Computed values

According to HSE, AgHg₂GaF₆ (No. 2) has a calculated minimum direct band gap of 3.10 eV.
At the HSE level, ilmenite NiTiO₃ shows a calculated minimum direct band gap of 4.21 eV.
At the HSEsol level, Rb2PtBrCl3 (Amm2) shows a calculated minimum direct band gap of 3.33 eV, a calculated SOC-corrected band gap of 3.12 eV, a density of 4.00 g cm⁻³ and an energy above the convex hull of competing phases of 1 meV atom⁻¹.
According to HSE, LuGaO₃ (No. 62) has a calculated minimum direct band gap of 4.69 eV.